Simulation summary

clean amorphous HfO2 surface, reaction Hf(CF3COO)* + CF3COOH(g) → Hf(CF3COO)2* + H* (on O) at a top Hf atom (originally bonded to 5 O), 1.19 nm² cell | r2SCAN+rVV10 (remark: not checked against measurements; a state may be metastable; one patch of a glass that a learned potential made) | reaction energy of ligand uptake -2.36 eV
fluorinated α-Al2O3 (0001) surface with an F coverage of 15.3 nm⁻², reaction Al* + F* + CH3OH(g) → Al(OCH3)* + HF(g) at a top Al atom (originally bonded to 3 O and 3 F), 1.37 nm² cell | rev-vdW-DF2//r2SCAN+rVV10 (remark: not checked against measurements) | reaction energy of ligand uptake 0.12 eV
α-AlF3(01-12) with one extra AlF3 formula unit, reaction Al(NMe2)2* + F* + HNMe2(g) → Al(NMe2)3* + HF(g) at the added Al atom (originally bonded to 5 F), 1.92 nm² cell | HSE06-D3(BJ)//r2SCAN+rVV10 (remark: not checked against measurements) | reaction energy of ligand uptake 1.23 eV